Q: What does DFT-r2SCAN give for the Ti-Cl pair (Ti on Cu's site and Cl on Cu's site) in Cu [Fm-3m] (108-site supercell, 4.00 Å apart, on lattice sites 3.57 Å apart, sharing no host neighbours)?
A: The closest Cl-Cu contact is 2.40 Å and the distance of the chlorine atom from its nominal lattice position is 0.39 Å.